Computed values

Compound & Symmetry & Case & Functional & Remark & Isotropic ¹¹⁵In hyperfine coupling a [MHz] & Axial ¹¹⁵In hyperfine coupling b (A∥ = a + 2b) [MHz] \\
\hline
bixbyite In2O3 & #206 & Tc_In center, charge +2, spin 1, on the In site with 6 O at a mean 2.19 Å, about C2 symmetry, nucleus: In with 6 O at 2.12 to 2.31 Å, 3.38 Å from the atom with the most spin, mean of 2 alike & r2SCAN on HSE06 geometries & the isotropic part lacks core polarization & 84.3 & 2.88 \\